Simulation summary

[PBEsol+DMFT] orthorhombic Sc2NiAs (space group Amm2), -3% biaxial strain in the (001) plane, other dimensions held: calculated band gap = 0.0 eV
[HSE06] trigonal InGaTe (space group P3m1), -2% uniaxial strain along [0001]: calculated band gap = 0.0 eV
[DD-RSH-CAM] monoclinic ordered ZnS0.5Se0.25Te0.25 (space group Pm), +0.8% uniaxial strain along [100]: calculated band gap = 2.4 eV
[HSE06] PbSbNO2 (space group Ima2): calculated band gap = 0.7 eV
[MS0] tetragonal ordered Ta0.5Nb0.5Mo3 (space group P4/mmm), +2% biaxial strain in the (100) plane: calculated band gap = 0.0 eV
[HSE06] tetragonal BeCdO2 (space group I-42d), at 3 GPa: calculated band gap = 3.0 eV
[HSEsol] trigonal Ga2AlN2P (space group P3m1), +1% biaxial strain in the (11-20) plane: calculated band gap = 0.0 eV
[HSE06] PdSb2 (space group Pnnm), +1.2% uniaxial strain along [010]: calculated band gap = 0.0 eV [experimental value: unstrained PdSb2 (Pa-3): band gap = 0 eV (a metal, no gap)]